First-principles data

| Formula | System | Functional | Remark | Result |
|---|---|---|---|---|
| Si(110), with one H on each top Si atom | reaction Si-H* + AlMe3 → Si-AlMe2* + CH4 (ligand exchange on a hydrogen-ended surface), 1.25 nm² cell | transition-state theory on HSE06-D3(BJ)//r²SCAN+rVV10 with a ωB97M-V cluster correction | not checked against measurements | log10 of the rate of crossing the barrier in s⁻¹ (from the gas at 1 Torr, per free site, 100 °C) -13.1; log10 of the rate of crossing the barrier in s⁻¹ (from the gas at 1 Torr, per free site, 200 °C) -10.3; log10 of the rate of crossing the barrier in s⁻¹ (from the gas at 1 Torr, per free site, 300 °C) -8.5; log10 of the rate of crossing the barrier in s⁻¹ (from the gas at 1 Torr, per free site, 400 °C) -7.1; log10 of the rate constant of crossing the barrier in s⁻¹ (from the adsorbed state, 100 °C) -6.4; log10 of the rate constant of crossing the barrier in s⁻¹ (from the adsorbed state, 200 °C) -2.3 |
| Ge(110) with a single fluorine atom chemisorbed on each first-layer germanium atom | etch step (*Ge)(*GeF)GeF2 + HF(g) → (*GeF)GeF3 + *GeH (HF breaking the Ge-Ge back bond; once the site has reacted with 1 F2), cell area 1.36 nm² | transition-state theory on HSE06-D3(BJ)//r²SCAN+rVV10 | r2SCAN+rVV10 missed its lab check on barriers | log10 of the rate of crossing the barrier in s⁻¹ (from the gas at 1 Torr, per free site, 25 °C) -13.5; log10 of the rate of crossing the barrier in s⁻¹ (from the gas at 1 Torr, per free site, 250 °C) -6.7; log10 of the rate of crossing the barrier in s⁻¹ (from the gas at 1 Torr, per free site, 600 °C) -3.0; log10 of the rate constant of crossing the barrier in s⁻¹ (from the adsorbed state, 25 °C) -8.7; log10 of the rate constant of crossing the barrier in s⁻¹ (from the adsorbed state, 250 °C) 0.0; log10 of the rate constant of crossing the barrier in s⁻¹ (from the adsorbed state, 600 °C) 4.7 |
| low-cristobalite SiO$_{2}$(101) carrying 4.9 single silanol (≡Si–OH) sites per nm² | etch step (*CH2)(*O)2SiF + CH3F(g) → (*CH2)(*O)SiF2 + *OCH3 (CH3F breaking the Si-O back bond; CH2 in place of one of the site's O neighbours), cell area 1.63 nm² | transition-state theory on RPBE//r²SCAN+rVV10 | r2SCAN+rVV10 missed its lab check on barriers; a lower path may exist | log10 of the rate of crossing the barrier in s⁻¹ (from the gas at 1 Torr, per free site, 25 °C) -60.3; log10 of the rate of crossing the barrier in s⁻¹ (from the gas at 1 Torr, per free site, 250 °C) -33.8; log10 of the rate of crossing the barrier in s⁻¹ (from the gas at 1 Torr, per free site, 600 °C) -19.5 |